Simulation summary

antiperovskite La$_3$AlN(110) surface
functional: r2SCAN+rVV10
surface energy: 1.14 J/m²

PaHfTc2 (space group Fm-3m), (100) surface
functional: r2SCAN+rVV10
surface energy: 2.13 J/m²